DFT results

compound & space group & system & theory & remark & result & experimental value \\
\hline
α-CsReO$_{4}$ (001) surface & I4$_{1}$/amd & film 7.3 angstroms in thickness & DFT (LDA) & doubtful: it includes the strain energy of another functional's geometry & surface energy γ 0.19 J/m^2 & - \\
MgIr$_{2}$Si (110) surface & Fm$\bar{3}$m & film 8.4 angstroms in thickness & optB88-vdW & doubtful: it includes the strain energy of another functional's geometry & surface energy γ 1.28 J/m^2 & - \\
rhombohedral Al$_{4}$C$_{3}$ & - & Ge dopant on an Al site ($\mathrm{Ge_{Al}}$) (site 1 of 2), substituted fraction x = 1/16 & DFT-PBEsol & - & energy of substitution 2.15 eV & - \\
Ni$_{3}$Al$_{4}$ & C2/m & - & DFT (LDA) & - & V/N 13.5 Å^3/atom & - \\
PbSnO$_{2}$ & P4mm & 2D sheet, 3-layer & hybrid DFT (HSE06) & doubtful & E$_{vac}$ − E$_{VBM}$ 6.01 eV & - \\
MgSn$_{2}$Br$_{6}$ & P$\bar{3}$1m & - & MACE-MPA-0 (machine-learned potential) & - & formation energy from the elements -1.11 eV atom⁻¹ & - \\
Cs$_{5}$Rb$_{6}$NaO$_{12}$ & Pmm2 & - & HSE06@PBE & - & calculated E$_{g}$ 2.95 eV & - \\
HfTi3O8 & P3m1 & - & MACE-MPA-0 (machine-learned potential) & - & formation energy from the elements -3.23 eV atom⁻¹ & - \\
MnSb (10$\bar{1}$0) surface & P6$_{3}$/mmc & film 3.4 angstroms in thickness & vdW-DF2 & - & work function φ 4.65 eV & - \\
TiMoSe$_{2}$Te$_{2}$ & P3m1 & neutral antisite Te on the Se sublattice ($\mathrm{Te_{Se}}$) (next to 3 Mo), calculated in a cell of 24 atoms & rev-vdW-DF2 & - & mean outward NN displacement Δr around the defect 0.054 Å; maximum host-atom displacement 0.054 Å & - \\
CuPt-ordered In2SbAs & R3m & (11-20) surface, 4.4 Å film & WC & - & surface energy γ 0.40 J/m^2 & - \\
Ba2TiSnO6 & P4/mmm & - & DFT (LDA) & - & calculated E$_{g}$ 2.36 eV & - \\
InAl$_{4}$Sb$_{5}$ (11$\bar{2}$0) surface & R3m & film 6.7 angstroms in thickness & DFT (r2SCAN) & - & calculated minimum direct energy gap 0.470 eV & - \\
InAs (001) surface & Pa$\bar{3}$ & film 3.8 angstroms in thickness & MACE-MPA-0 (machine-learned potential) & - & surface energy γ 0.28 J/m^2 & InAs (F-43m): surface energy 0.43 J/m² (single crystal, (110) face, indentation) \\
MgLiBi & F$\bar{4}$3m & - & DFT-PBEsol & - & V/N 22.7 Å^3/atom & - \\
W$_{2}$Mo$_{2}$Ge$_{3}$Si$_{5}$ & Pm & neutral missing Ge atom ($\mathrm{v_{Ge}}$) (next to 2 Ge, 1 Mo, 3 Si and 4 W), calculated in a cell of 24 atoms & DFT-PBEsol & - & mean outward NN displacement Δr around the defect -0.056 Å; maximum host-atom displacement 0.199 Å & - \\
orthorhombic BaI$_{2}$ & Pnma & Se dopant on an I site ($\mathrm{Se_{I}}$) (3-fold site), 6.25% Se doping & DFT-PBE & - & a-axis length 8.896 Å; lattice parameter b 5.481 Å; c lattice constant 10.92 Å; average distance from the impurity site to the 3 nearest atoms 3.241 Å; relative change in mean atomic volume 0.856 % & - \\
SnBiSbTe$_{4}$ & R3m & - & r2SCAN+rVV10 & doubtful: it includes the strain energy of another functional's geometry & formation energy from the elements -0.22 eV atom⁻¹ & - \\
Nb$_{2}$Si$_{3}$C$_{5}$ & Cm & neutral missing Si atom ($\mathrm{v_{Si}}$) (site 1 of 2), pure-element reservoirs, 30-atom supercell & DFT-PBEsol & - & E$_{f}$ 3.27 eV & - \\
SrCu4As2 & R-3m & neutral Sr vacancy, 28-atom cell, from the pure elements & DFT-PBE & - & E$_{f}$ 2.59 eV & - \\
Ti$_{2}$HfCN$_{2}$ & Imm2 & neutral missing C atom ($\mathrm{v_{C}}$), calculated in a cell of 30 atoms & DFT (r2SCAN) & - & near-Fermi-level density of states (DOS, window half-width ≈ 0.4 eV) 0.354 states/eV per atom & - \\
NaLiAl2O4 & C2221 & - & DFT-PBE & - & harmonic mean of the directional hole effective masses 2.758 mₑ; energy relative to the composition-weighted average of LiAlO$_{2}$ and NaAlO$_{2}$ in their P41212 forms 21.04 meV per atom & - \\
Rb$_{2}$TeBr$_{6}$ & Fm$\bar{3}$m & - & MACE-MPA-0 (machine-learned potential) & - & formation energy from the elements -1.23 eV atom⁻¹ & - \\
Ga$_{2}$TeSe & P3m1 & - & PBE+D3 & - & V/N 28.2 Å^3/atom & - \\